Calculated properties

compound & space group & case & theory & remark & result \\
\hline
La2O3(01-11) (P-3m1)/SrZn2P2(0001) (P-3m1) junction, fit 2 & - & - & r2SCAN+rVV10 & - & work of separation 1.10 J/m²; shortest distance across 2.02 Å; interface dipole -2.31 eV \\
SrBi2Ta2O9(100) (Cmc21)/HfSe3(001) (P21/m) junction, fit 2 & - & - & r2SCAN+rVV10 & - & work of separation 0.286 J/m²; shortest distance across 3.04 Å; interface dipole 0.529 eV \\
Ba3Mo2O9 & R-3m & - & DFT-r2SCAN & - & strain at the best match to 4H-SiC(0001) that keeps its symmetry 7.2 %; smallest cell that fits 4H-SiC(0001) within 2% 164 Å²; strain at the best simple match to 4H-SiC(0001) that keeps its symmetry 7.2 %; strain at the best simple match to 4H-SiC(0001) 7.2 % \\
KLuS2(10-14) (R-3m)/BaTiO3(210) (P4mm) junction & - & - & r2SCAN+rVV10 & - & work of separation 1.55 J/m²; shortest distance across 2.20 Å; interface dipole 0.322 eV \\
P-3m1 Ag2F(01-11) on Pa-3 SrN2O6(110) & - & - & r2SCAN+rVV10 with HSE06 band edges & this method failed a lab check: a barrier's change between two metals on one substrate & electron barrier 1.64 eV; hole barrier 4.14 eV \\
Ge/Ge0.65625Si0.34375 interface, coherently strained to (110)-oriented Ge0.875Sn0.125 & - & - & HSE06 + SOC & - & electron barrier from the first layer into the second 0.0133 eV; hole barrier from the first layer into the second 0.171 eV; computed first layer's gap 0.335 eV; computed second layer's gap 0.519 eV \\
Ca3GaAs3 & Pnma & - & DFT-r2SCAN & - & formation energy -1.2 eV per atom \\
R-3c Al2O3(11-23) on P42/mbc SeO2(100) & - & - & r2SCAN+rVV10 & - & work of separation 0.552 J/m²; shortest distance across 1.88 Å; interface dipole 2.05 eV \\
amorphous BScO3 on GaN & - & - & DFT-r2SCAN & a learned potential made the glass & insulator density 2.60 g/cm³; insulator's optical permittivity 2.93 \\
double perovskite Ba2InSbO6 & - & - & DFT-r2SCAN & - & volume 14 Å³ per atom \\
2D heterostructure CF/WTe2 & - & - & r2SCAN+rVV10 & - & binding energy 14.8 meV/Å²; spacing 3.28 Å; interface dipole 0.0559 eV \\
CsO(011) (Immm) on a Si(110) (Fd-3m) substrate & - & - & r2SCAN+rVV10 with HSE06 band edges & - & valence offset (film less substrate) -0.139 eV; conduction offset (film less substrate) 1.97 eV \\
AlSb0.5As0.5/AlSb0.5625As0.4375 interface, coherently strained to (001)-oriented AlSb0.5As0.5 & - & - & HSE06 + SOC & - & electron barrier from the first layer into the second 0.0365 eV; hole barrier from the first layer into the second -0.0858 eV; computed first layer's gap 1.57 eV; computed second layer's gap 1.52 eV \\
Cd2Ge2As3N & C2 & partner: MgO(001) & DFT-r2SCAN & - & work of adhesion to MgO(001) by r2SCAN 0.21 J/m²; wetting ratio with MgO(001) by r2SCAN 0.13 \\
P4/nmm SnO(001) on Pcca BiGaO3(001) & - & - & r2SCAN+rVV10 with HSE06 band edges & - & valence offset (film less substrate) 2.51 eV; conduction offset (film less substrate) -0.192 eV \\
V3Si/Si(111) Schottky contact, with interfacial S & - & - & DFT-r2SCAN & - & interface energy 0.339 J/m² \\
Nb5N6(0001) (P63/mcm)/MgTe(10-10) (P63mc) junction & - & - & r2SCAN+rVV10 & - & shortest distance across 2.08 Å; interface dipole -0.598 eV \\
NiSi(111) (Pnma) contact on GaSb(100) (F-43m) & - & - & r2SCAN+rVV10 with HSE06 band edges & this method failed a lab check: a barrier's change between two metals on one substrate & electron barrier 0.523 eV; hole barrier 0.0911 eV \\
Cu2HgGeS4(110) (I-42m)/CdSe(110) (F-43m) junction & - & - & r2SCAN+rVV10 & - & work of separation 0.745 J/m²; shortest distance across 2.31 Å; interface dipole 0.441 eV \\
Au/W & - & - & DFT-r2SCAN & - & interface energy 1.27 J/m²; work of separation 3.15 J/m² \\
P4/nmm Ba2OTe(001) on I-4 Cu2ZnSnS4(100) & - & - & r2SCAN+rVV10 & - & work of separation 0.381 J/m²; shortest distance across 2.51 Å; interface dipole -1.26 eV \\
Fm-3m Pb(111) on P4/nmm PrOI(001) & - & - & r2SCAN+rVV10 & - & shortest distance across 3.84 Å; interface dipole 0.249 eV \\
NiB(110) (Cmcm)/AlF3(11-20) (R-3c) junction & - & - & r2SCAN+rVV10 & - & shortest distance across 2.11 Å; interface dipole -0.818 eV \\
Pm-3m ZrIr3(110) on Fd-3m La2Zr2O7(110) & - & - & r2SCAN+rVV10 & this method failed a lab check: work of separation & work of separation 1.50 J/m² \\